Calculated properties

Mn₆AlSi (C2/m), (112) facet; r2SCAN meta-GGA; work function: 4.40 eV
Zr₂RhAl₃ (R-3m), (01-15) facet; r2SCAN meta-GGA; work function: 3.97 eV
Sc2BiTe (Pbcm), (230) surface; r2SCAN meta-GGA; work function: 3.78 eV
Sc₅Se₆ (C2/m), (10-1) facet; r2SCAN meta-GGA; work function: 3.36 eV
tetragonal Fe2B (I4/mcm), (112) surface; r2SCAN meta-GGA; work function: 4.02 eV [experiment: Fe2B (I4/mcm): work function = 3.3 eV]
SrPdAu₄ (P-6m2), (11-20) facet; r2SCAN meta-GGA; work function: 4.22 eV
TiRhAs (Pnma), (013) surface; GGA-PBEsol; work function: 4.24 eV
hexagonal close-packed thulium, (10-10) facet; r²SCAN+rVV10; work function: 3.48 eV [experiment: Tm (hcp, P63/mmc): work function = 3.12 eV (thermionic)]